DFT results

We ran r²SCAN ΔSCF on r²SCAN+rVV10 geometries on an F atom (bonded to Ti of the surface; one of 2 alike) of reacted XeF2 (split into Xe (with no bond to the surface) and 2 × F (on Ti)) on (111) surface of TiN with a full oxygen overlayer where the next nitrogen layer would lie and hydrogen on every third oxygen atom (1.08 nm⁻² coverage) (remark: not checked against measurements; an idealized termination; other products may be lower) and found that its F 1s BE shift (after adding the work function of the surface without adsorbates, reference: F attached to Xe in XeF$_{2}$ vapor) is -3.11 eV, its F 1s binding-energy shift excluding final-state relaxation, relative to F bound to Xe in gaseous XeF$_{2}$ and aligned to the vacuum level by adding the adsorbate-free work function is -1.16 eV and its electronic relaxation part of the work-function-corrected fluorine 1s XPS shift vs. F attached to Xe in XeF$_{2}$ vapour (Φ of the adsorbate-free surface added) is -1.95 eV.
We ran optB88-vdW//rev-vdW-DF2 on scission of N(CH$_{3}$)$_{2}$* into CH$_{3}$NCH$_{2}$* and H* on γ-TiAl(110) terminated by Al (remark: not checked against measurements) and found that its energy change of the surface reaction, each species adsorbed on its own is 0.16 eV.
We ran r²SCAN+rVV10 on the perovskite phase of LaYO$_{3}$ (orthorhombic Pnma, fully relaxed, pseudocubic setting with a ≤ b ≤ c) (remark: not checked against measurements; from finite fields, so perhaps 2-3% low) and found that its electronic dielectric constant along a is 4.33, its high-frequency dielectric constant along b is 4.33 and its c-axis electronic dielectric constant is 4.11.
We ran hybrid DFT (HSE06) on a complex of a Li-on-Mg substitution and a vacancy on the Mg sublattice ($\mathrm{Li_{Mg}}$–$\mathrm{V_{Mg}}$) in Mg1 O1 (most favourable atomic arrangement for each defect charge) (remark: not checked against measurements) and found that its defect relaxation volume for q = 0 is 4.6 Å3.
We ran ωB97M-V//ωB97X-D3(BJ) on the gas-phase dissociative ionization e⁻ + Ti(NH2)3(NMe2) → Ti(NH2)3 + NMe2⁺ + 2 e⁻ (remark: not checked against measurements; a ground state's spin is unsure; the ion is taken intact, though it has a lower isomer) and found that its 0 K thermochemical limit for the reaction is 11.86 eV.
When interstitial C at the Σ3 (112)[1-10] symmetric tilt grain boundary in CsCl-type RhAl (one solute atom per 0.87 nm²) is calculated with DFT (PBEsol) (remark: not checked against measurements), the Δ(2γ_int) per solute atom in the Rice-Wang model, solute in the as-cleaved position (negative = embrittling) is 0.06 eV.
When the etch step (*Ge)2(*GeH)GeH + H2O(g) + H2O(g) → (*Ge)2GeH(OH) + *GeH2 + H2O(g) (H2O breaking the Ge-Ge dimer bond, with a second H2O as the proton's relay) on Ge(100)-(2×1), with one H on each dimer atom (1.28 nm² cell) is calculated with transition-state theory on r²SCAN+rVV10 (remark: this method missed its lab check on barriers), the log10 of the forward rate constant (s⁻¹) at 25 °C, starting from the adsorbed reactant is -7.9, the log10 of the forward rate constant (s⁻¹) at 250 °C, starting from the adsorbed reactant is 0.2 and the log10 of the forward rate constant (s⁻¹) at 600 °C, starting from the adsorbed reactant is 4.5.
When one Ar atom in non-crystalline SiOₓ of composition x = 1.75 (Si$_{40}$O$_{70}$ cell) (lowest-energy solute site in one amorphous cell, centred 3.25 Å from the nearest atom of the solute-free host, minimum solute–host separation r(Ar–O) = 3.28 Å) is calculated with r²SCAN on r²SCAN+rVV10 geometries (remark: not checked against measurements; the glass is a bond-switching model), the E(host + dissolved gas) − E(host) − E(free gas) is -0.07 eV.
When the initial uptake of tricarbonyl(trimethylenemethane)ruthenium after the inhibitor trichloro(propyl)silane (100 Pa; a full layer wherever it stays) on uncovered TiN(100) vs. amorphous Si$_{3}$N$_{4}$ functionalized with NH$_{2}$ at 4.3/nm² and NH at 4.3/nm² (precursor supplied at 10 Pa) is calculated with transition-state theory on rev-vdW-DF2//r²SCAN+rVV10 (no better than guessing on published processes) (remark: this method missed its lab check on sticking probabilities; first steps on ideal surfaces, not a film's selectivity; one patch of a glass that a learned potential made; the limits are for a further step that takes 1 s or no time; the slab has a lower form; this approach missed its lab check on selectivity; uptake on Si3N4 is rough; uptake on TiN(100) is rough), the lower-bound estimate of the decadic logarithm of the uptake-rate ratio of TiN(100) to Si$_{3}$N$_{4}$ at 250 °C is 9.7, the lower-bound estimate of the decadic logarithm of the uptake-rate ratio of TiN(100) to Si$_{3}$N$_{4}$ at 350 °C is 6.0, the upper limit of lg(R_TiN(100)/R_Si$_{3}$N$_{4}$) at T = 250 °C is 11.6 and the upper limit of lg(R_TiN(100)/R_Si$_{3}$N$_{4}$) at T = 350 °C is 9.4.
We ran PBEsol on HSE06 geometries on C on Si's site next to a vacancy of Si in diamond cubic Si (Fd-3m) (charge +1, spin 1/2, about C3v symmetry, nucleus: Si with 3 Si at 2.34 to 2.37 Å, 4.34 Å from the atom with the most spin, mean of 3 alike) (remark: sensitive to the k-mesh) and found that its Voronoi atomic spin population ρ is 0.014 electrons.
When the dissociation of InF$_{3}$(CO)⁻ into InF$_{2}$(CO) and F⁻ in the gas phase is calculated with ωB97M-V//ωB97X-D3(BJ) (remark: not checked against measurements; the ion is at best metastable), the 0 K dissociation energy is 3.21 eV.
We ran optB88-vdW//r²SCAN+rVV10 on the reaction Ru(dmbd)(CO)3 → C9H9O3Ru* + H* (by C-H scission; Ru(dmbd)(CO)3 = tricarbonyl(2,3-dimethylbutadiene)ruthenium) on clean Co(0001) (simulation cell cross-section 0.84 nm²) (remark: not checked against measurements) and found that its ΔE$_{rxn}$ (separated reactants → adsorbed products) is -2.35 eV.
We ran HSE06 on r²SCAN geometries on a Zn atom (neighbours O at 1.85, 1.94, 1.99 and 2.28 Å; nearest metal Zn at 2.78 Å; 2.86 Å from the defect) at an O vacancy (charge +2; the missing O was bonded to 1 In, 1 Ga and 2 Zn; nearest metals Zn at 2.6 Å, Zn at 2.9 Å, Ga at 3.1 Å, In at 3.1 Å and In at 3.4 Å) in amorphous In-Ga-Zn-O (In:Ga:Zn = 3:1:2) (remark: such values missed their lab check; a learned potential made the glass; includes a lasting rearrangement of the glass) and found that its ⁶⁷Zn NQCC (C_Q) is 40.2 MHz and its quadrupolar asymmetry parameter η$_{Q}$ is 0.79.
When Al(C$_{2}$H$_{5}$)$_{2}$Cl adsorbed on the Al-terminated Al$_{3}$Ti(110) surface is calculated with detailed balance with unit sticking on rev-vdW-DF2 (remark: this method missed its lab check on binding energies; some starts fell apart, so it may be short-lived), the log10(k$_{des}$/s⁻¹) at 200 °C is 4.7, the log10(k$_{des}$/s⁻¹) at 300 °C is 6.9 and the log10(k$_{des}$/s⁻¹) at 400 °C is 8.4.
When the reaction MoH2Cp2(g) + 10 H2O2(g) → Mo(s) + 10 CO2(g) + 16 H2(g) is calculated with RPBE//rev-vdW-DF2 (remark: this method missed its lab check, putting depositions too far uphill), the ΔE$_{elec}$ of reaction is -27.85 eV, the reaction free energy at 200 °C with each gas at 1 bar is -39.07 eV, the reaction free energy at 300 °C with each gas at 1 bar is -40.82 eV and the reaction free energy at 400 °C with each gas at 1 bar is -42.60 eV.
When MoCl5 adsorbed on α-cristobalite SiO2(101) with 4.9 Si-H per nm² (1.63 nm² cell) is calculated with optB88-vdW//r²SCAN+rVV10 (remark: not checked against measurements), the adsorption energy of the intact molecule, negative when bound is -0.60 eV.
We ran rev-vdW-DF2//r²SCAN+rVV10 on the reaction CH3* + H* → CH4(g) (recombinative desorption) at two neighbouring atoms of a step's edge (C-CH3 and C-H) on otherwise H-covered 4H-SiC(0001) with bilayer steps (2.62 nm² cell) (remark: r2SCAN+rVV10 missed its lab check on barriers; a higher saddle may lie on the way; a spin crossing wasn't calculated; the saddle covers only part of the step) and found that its reaction barrier is 3.60 eV.
We ran CCSD(T)//ωB97X-D3(BJ) on the gas-phase silylation reaction TaF$_{5}$ + SiHCl$_{3}$ → Ta(SiCl$_{3}$)F$_{4}$ + HF (remark: not checked against measurements) and found that its ΔH$_{rxn}$ at 298 K is 180.1 kJ/mol.
When wurtzite Al$_{0.67}$Sc$_{0.33}$N with 8.33% Ga on the cation sublattice ((0001) film, biaxial strain ε = +3%, one quasi-random cation arrangement in an Al$_{28}$Sc$_{16}$Ga$_{4}$N$_{48}$ cell) is calculated with DFT (LDA) (remark: not checked against measurements), the ε$_{⊥}$^S (static, E ⊥ c) is 10.45 and the static dielectric tensor component ε$_{33}$ at fixed strain is 18.41.
When the reactant complex of the gas-phase ligand exchange Si(CH3)3(N(CH3)2) + AlCl3 → SiCl(CH3)3 + Al(N(CH3)2)Cl2 (spin multiplicity 1) is calculated with PBE0-D3(BJ)//ωB97X-D3(BJ) (remark: not checked against measurements), the relative enthalpy ΔH at 298 K (isolated reactants taken as zero) is -169.3 kJ/mol.
We ran DD-PBE0 on a V_O filled by one H in amorphous In-Zn-O, In:Zn = 2:1 (at E$_{F}$ = E$_{CBM}$, against ½O$_{2}$ and ½H$_{2}$) (remark: a learned potential made the glass; not checked against measurements) and found that its site-to-site standard deviation of the formation energy in charge state +1 is 0.26 eV.
We ran B2GP-PLYP-D3(BJ)//ωB97X-D3(BJ) on dissociative electron capture by gaseous PH$_{2}$(SiH$_{3}$) to form the PH$_{2}$⁻ anion and neutral SiH$_{3}$ (remark: not checked against measurements) and found that its 0 K thermochemical limit for the reaction is 1.85 eV.
When the reaction Mo(MeCp)(CO)2(NO) → Mo(MeCp)(CO)(NO)* + CO (Mo(MeCp)(CO)2(NO) = dicarbonyl(methylcyclopentadienyl)(nitrosyl)molybdenum) at a full inhibitor layer of aniline (bound by aniline + OH* → C6H6N* + H2O; 4.5 per nm²), less one molecule per cell, on a-Al$_{2}$O$_{3}$ (7.2 OH/nm²) (simulation cell cross-section 1.11 nm²) is calculated with rev-vdW-DF2//r²SCAN+rVV10 (remark: not checked against measurements; a higher saddle may lie on the way; from a constrained structure, not a true saddle; one patch of a glass that a learned potential made; the constraint may raise the top; the slab has a lower form; the true top may be higher), the transition-state energy relative to the separated reactants is 3.38 eV, the transition-state energy relative to the adsorbed state is 3.92 eV and the shift of the transition-state energy by the inhibitor, inhibited less uninhibited surface, each at its best site is 3.03 eV.
We ran r²SCAN+rVV10//rev-vdW-DF2 on an adlayer of MoCp on Mo/N-terminated β-Mo2N(001) (cell cross-section 1.08 nm^2) (remark: not checked against measurements) and found that its mean reaction energy per adsorbate for forming the adlayer from Mo(s), CH$_{4}$(g) and H$_{2}$(g), at 0.9 nm⁻² is 5.66 eV, its mean reaction energy per adsorbate for forming the adlayer from Mo(s), CH$_{4}$(g) and H$_{2}$(g), at 2.8 nm⁻² is 5.33 eV, its mean reaction energy per adsorbate for forming the adlayer from Mo(s), CH$_{4}$(g) and H$_{2}$(g), at 3.7 nm⁻² is 5.56 eV and its mean reaction energy per adsorbate for forming the adlayer from Mo(s), CH$_{4}$(g) and H$_{2}$(g), at 4.6 nm⁻² is 5.88 eV.
We ran harmonic transition-state theory on RPBE//rev-vdW-DF2 on the reaction HCl* → Cl* + H* on Si-terminated C54-TiSi2(111) precovered with 10.3 Cl per nm² (1.36 nm² cell) (remark: the surface itself rearranges; the layer rearranges into a lower form than its reference; an adsorbed state may be short-lived; the layer has a lower arrangement that the search missed; counts from the reactant's rearranged layer; may include a further rebuilding of the surface; the saddle is mainly another motion than the bond's breaking) and found that its log10 k$_{fwd}$ (s⁻¹) at 200 °C is -0.3, its log10 k$_{fwd}$ (s⁻¹) at 300 °C is 1.8, its log10 k$_{fwd}$ (s⁻¹) at 400 °C is 3.2 and its log10 of the reverse reaction rate per site in s⁻¹ at unit coverages and 300 °C is 2.8.
We ran HSE06 on r²SCAN geometries on a Ga atom (bonded to 4 O; 3.78 Å from the defect) at an O vacancy (charge +2; the missing O was bonded to 2 In and 1 Ga; nearest metals In at 2.3 Å, In at 2.3 Å, Ga at 2.4 Å, Zn at 2.6 Å and Zn at 3.4 Å) in amorphous In-Ga-Zn-O (In:Ga:Zn = 4:2:3) (remark: such values missed their lab check; a learned potential made the glass) and found that its C_Q (e²qQ/h) of ⁷¹Ga is 16.3 MHz.
When polar orthorhombic (Pca21) ZrO2 with uncompensated vacancies on 1.56% of the O sites ((111) film at 0% biaxial strain, Zr32O63 cell, single domain, axis 1 the long one and 3 along the polarization as counted from fluorite) is calculated with r²SCAN+rVV10 (remark: not checked against measurements), the C$_{11}$ is 376 GPa, the C$_{22}$ is 380 GPa, the C$_{33}$ is 356 GPa, the C$_{23}$ is 122 GPa, the C$_{13}$ is 110 GPa and the C$_{12}$ is 149 GPa.
When an unsupported (001) nanosheet comprising 3 cationic layers of orthorhombic Pca21-Hf$_{0.5}$Zr$_{0.5}$O$_{2}$ (polar c axis, layer-by-layer Hf/Zr ordering, coverage of 2 H$_{2}$O on each face with 1 H⁺ relocated from the positive to the negative face, both per 26 Å²) is calculated with HSE06 on r²SCAN+rVV10 geometries (remark: not checked against measurements; sensitive to the arrangement of H; the k-mesh can miss a band edge), the electron affinity of the P+ face measured from the bulk E$_{C}$ is 1.17 eV and the EA (bulk band edge, negative polar face) is 0.66 eV.
When a freestanding (111)-oriented film of cubic ZrO$_{2}$ (P$\bar{4}$3m, 8 cation layers thick) (clean surface, symmetry-constrained) is calculated with LDA on r²SCAN+rVV10 geometries (remark: not checked against measurements), the ΔE$_{bulk}$ of the parent phase relative to the m-phase (P21/c) is 65.1 meV per cation.
When NH3 adsorbed on AlN(0001), with NH2 on three in four of the top Al atoms and NH3 on the rest (coverage 1.00 per nm², intact) is calculated with RPA@PBEsol//r²SCAN+rVV10 (remark: not checked against measurements; the slab has an unscreened polarization field), the ΔE$_{ads}$ (negative means binding) is -0.16 eV.
We ran hybrid DFT (HSE06) on a complex of an Y-on-Hf substitution and a vacancy on the O sublattice ($\mathrm{Y_{Hf}}$–$\mathrm{V_{O}}$) in monoclinic HfO$_{2}$ (P2$_{1}$/c, no. 14) (charge 0, spin 1/2, on the O site with 3 Hf at a mean 2.08 Å, about C1 symmetry, nucleus: Hf with 7 O at 2.04 to 2.25 Å, 3.38 Å from the atom with the most spin) (remark: hardly checked against measurements for such a metal; the orbital term is left out, and may be large; the isotropic part lacks core polarization) and found that its principal component of A(¹⁷⁷Hf) with the smallest absolute value is 15.3 MHz, its principal component of A(¹⁷⁷Hf) with the second-largest magnitude is 15.9 MHz and its principal component of A(¹⁷⁷Hf) with the largest absolute value is 17.0 MHz.
When the transformation of CH$_{3}$COOH + Ge(OH)$_{3}$(OSiH$_{3}$) into Ge(OH)$_{3}$(OC(O)(CH$_{3}$)) + SiH$_{3}$(OH) with H2O as the solvent (undissociated solutes at 1 mol L⁻¹ in pure water, no explicit solvent molecules) is calculated with r²SCAN-D4/SMD//B3LYP-D4 (remark: checked against only a few measurements), the reaction Gibbs energy Δ$_{r}$G at 25 °C is 11.3 kJ/mol.